Computed values

* m-hafnium oxide, Os_{Hf}, charge +2, spin 1, about C1 symmetry, nucleus: Hf with 7 O at 2.02 to 2.23 Å, 3.44 Å from the atom with the most spin: PBEsol on HSE06 geometries integrated spin magnetization in the atom's Voronoi volume 0.006 electrons
* 4H-silicon carbide, Sc_{Si}–Sc_{Si} complex, 4H polytype, charge -1, spin 1/2, on the quasi-cubic site of Si and the quasi-cubic site of Si, about C1 symmetry, nucleus: Sc with 4 C at 2.09 to 2.14 Å, part of the defect, 2.09 Å from the atom with the most spin: HSE06 integrated spin magnetization in the atom's Voronoi volume 0.082 electrons, spin-up minus spin-down s occupation in the atom's PAW sphere 0.003 electrons, l = 1 component of the spin population in the atom's PAW sphere 0.026 electrons, d-orbital spin population in the atom's PAW sphere 0.086 electrons